Al vacancy in the near-interface region of Si₃N₄ on polar-face Al₀.₂₅Ga₀.₇₅N, 5.8 Å from interface 1 toward the Al₀.₂₅Ga₀.₇₅N bulk, metal-polar (0001) Al₀.₂₅Ga₀.₇₅N/Si₃N₄ boundary, bonds to 4 N by HSE06 (remark: one site in one model; the defect moves or rebonds away from this site; this method missed its lab check) → transition level above valence band of Al0.25Ga0.75N (+4/+3) 0.10 eV, transition level below conduction band of Al0.25Ga0.75N (+4/+3) 3.62 eV, transition level above valence band of amorphous Si3N4 (+4/+3) -0.72 eV, transition level below conduction band of amorphous Si3N4 (+4/+3) 5.17 eV, transition level above valence band of Al0.25Ga0.75N (+3/0) 0.98 eV, transition level below conduction band of Al0.25Ga0.75N (+3/0) 2.74 eV
interstitial H near the interface of Al2O3 on Al0.25Ga0.75N(0001), 2.4 Å into the Al0.25Ga0.75N from interface 2, the N face, (000-1), of Al0.25Ga0.75N against Al2O3, bonded to 1 N at charge +1, bonded to 2 Al + 1 Ga at charge -1 by r²SCAN (remark: one site in one model; one charge is only metastable; the same calculation in HSE06 missed its lab check) → transition level above valence band of Al0.25Ga0.75N (+1/0) 3.88 eV
a Ga dangling bond (backed by three N) with Ge in place of the Ga near the interface of SiO2 on the polar faces of Al0.25Ga0.75N, 0.5 Å into the Al0.25Ga0.75N from interface 1, the metal face, (0001), of Al0.25Ga0.75N against SiO2 by TASK (remark: one site in one model; one charge is only metastable; the carrier is trapped on other atoms nearby; the same calculation in HSE06 missed its lab check) → transition level above valence band of Al0.25Ga0.75N (-1/-2) 3.89 eV